| compound | space group | case | functional | remark | result |
|---|---|---|---|---|---|
| monoclinic hafnium titanate | #14 | [100] axis strained uniaxially by -1% | GGA-PBEsol | - | strain energy 0.638 meV per atom; uniaxial stress (tension positive) -1.752 GPa |
| rhombohedral MoAsBr | #160 | 0.5 GPa | PBEsol0 | - | calculated minimum direct band gap 2.091 eV |
| tin magnesium oxide (SnMgO2) | - | isolated sheet, uniaxial Δa/a_0 = +3%, with a the shortest lattice vector | PET-OMat-S+D3(BJ) (machine-learned potential) | - | strain energy 4.073 meV per atom; σ_2D (uniaxial, tensile positive) 1.126 N/m |
| hexagonal Ni-Fe compound NiFe | #187 | [1-100] axis strained uniaxially by -1.6% | SevenNet-l3i5 (machine-learned potential) | - | strain energy 0.846 meV per atom; uniaxial stress (tension positive) -1.435 GPa |
| AlInAs2 | P3m1 | - | GGA-PBEsol | - | calculated band gap 0.00 eV |
| orthorhombic zirconium germanate | #65 | uniaxial ε_[100] = +3%, ε_⊥ = 0 | GGA-PBEsol | - | lowest Γ-point phonon frequency excluding acoustic modes (imaginary reported as negative) 145.7 cm^-1 |
| rhombohedral tungsten niobium carbide (WNbC2) | #166 | cell parameters taken from CrNbC2 | revPBE | - | electronic DOS in a window of about ±0.2 eV centered on the Fermi energy 0.401 states/eV per atom; Fermi-surface average of v_F 7.198 10⁵ m/s |
| cubic lithium rhodium arsenide (LiRh2As) | #225 | - | PET-OMat-S (machine-learned potential) | without LO-TO splitting | highest-frequency Γ mode without LO–TO splitting 425 cm^-1 |
| cubic tantalum niobium carbide (TaNbC2) | #227 | - | PET-MAD-S 1.6 (machine-learned potential) | - | bulk elastic modulus 230 GPa |
| W2MoS6 | P3m1 | - | LDA | - | average volume per atom 17.0 Å^3/atom |
| Ga5BP6 | Cm | - | r²SCAN | - | electron effective mass 0.31 m0 |
| orthorhombic SnSiO4 | #65 | +2% isotropic strain within the (001) plane | GGA-PBEsol | - | lowest Γ-point phonon frequency excluding acoustic modes (imaginary reported as negative) 147.0 cm^-1; average high-frequency dielectric constant 4.173; polarization-averaged long-wavelength refractive index 2.043 |